First-principles data

Calculations on LiScAl6 (space group Fm-3m) with GGA-PBEsol yield a density of states within about 0.4 eV of the Fermi level of 0.333 states/eV per atom, a highest zone-centre vibration of the computed cell of 367.9 cm⁻¹ and an energy of mixing from ScAl3 and LiAl3 in the Pm-3m structure of 5.123 meV/atom.
With r²SCAN, we obtain for 3C-silver a density of states within about 0.4 eV of the Fermi level of 0.264 states/eV per atom.
Calculations on LaAg (space group R-3m) with GGA-PBEsol yield a density of states within about 0.4 eV of the Fermi level of 1.085 states/eV per atom.
When TiN (Fm-3m) is measured, the shear modulus is 192 GPa (cubic), the Young's modulus is 440 GPa, the C11 is 625 GPa (cubic), the C12 is 165 GPa (cubic) and the C44 is 163 GPa (cubic). Calculations on rock salt titanium nitride (space group Fm-3m) with GGA-PBEsol yield a density of states within about 0.4 eV of the Fermi level of 0.398 states/eV per atom, a shear modulus (Hill average) of 187.8 GPa, a Young's modulus (Hill average) of 466.1 GPa, an elastic constant C11 of 606.5 GPa, an elastic constant C12 of 146.6 GPa and an elastic constant C44 of 163.9 GPa.
With r²SCAN, we obtain for ZrNbC2 (space group P4/mmm) (1 + 1 superlattice) a density of states within about 0.4 eV of the Fermi level of 0.292 states/eV per atom, a Drude plasma energy (mean over directions) of 6.022 eV, a Drude plasma energy (in the basal plane) of 5.809 eV, a Drude plasma energy (along c) of 6.427 eV, a resistivity times mean free path, ρλ (mean over directions) of 10.35 10⁻¹⁶ Ω m² and a resistivity times mean free path, ρλ (in the basal plane) of 10.97 10⁻¹⁶ Ω m².
With GGA-PBE, we obtain for rock salt tantalum carbide (space group Fm-3m) a density of states within about 0.4 eV of the Fermi level of 0.311 states/eV per atom.
Calculations on Ti2CN (space group P4/mmm) with revPBE yield a density of states within about 0.4 eV of the Fermi level of 0.301 states/eV per atom.
With GGA-PBEsol, we obtain for CoNi3Si8 (space group Pm-3m) (remark: doubtful) a density of states within about 0.4 eV of the Fermi level of 0.170 states/eV per atom and an energy of mixing from CoSi2 and NiSi2 in the Fm-3m structure of -34.00 meV/atom.
Calculations on V (space group Im-3m) with GGA-PBEsol yield a density of states within about 0.4 eV of the Fermi level of 1.562 states/eV per atom.
Calculations on LaSnPb2 (space group P4/mmm) with SCAN (remark: doubtful) yield a density of states within about 0.4 eV of the Fermi level of 0.523 states/eV per atom.
Calculations on PdRh3 (space group Pm-3m) with GGA-PBEsol yield a density of states within about 0.4 eV of the Fermi level of 1.659 states/eV per atom, a shear modulus (Hill average) of 129.0 GPa, a Young's modulus (Hill average) of 334.2 GPa, a highest zone-centre vibration of the computed cell of 238.5 cm⁻¹, an energy of mixing from Pd and Rh in the Fm-3m structure of 95.61 meV/atom and a Poisson's ratio (Hill average) of 0.295.
With PW91, we obtain for Ru2TiAl (space group P4/mmm) a density of states within about 0.4 eV of the Fermi level of 0.573 states/eV per atom.